Computed values

Sr8HfTi7O24 (space group I4mm), (100) surface by r2SCAN meta-GGA -> E_ads(H) on an anion 0.47 eV